DFT results

Task: estimate the r²SCAN result for Ag2 Cd1 Ge1 Se4 in Pc.
Answer: bulk modulus 50 GPa, shear modulus 14 GPa and Young's modulus 37.6 GPa

Q: What does r²SCAN give for ordered Hf0.875Ti0.125O2 in P1?
A: The bulk modulus is 159 GPa, the shear modulus is 102 GPa and the Young's modulus is 252 GPa.

Q: What does r²SCAN give for Ba2 S4 Sn1 in P21/c?
A: The bulk modulus is 35 GPa, the shear modulus is 12 GPa and the Young's modulus is 33 GPa.

Q: What does r²SCAN give for Bi4 Mn3 O12 Sc1 in C2?
A: The bulk modulus is 99 GPa, the shear modulus is 59 GPa and the Young's modulus is 148 GPa.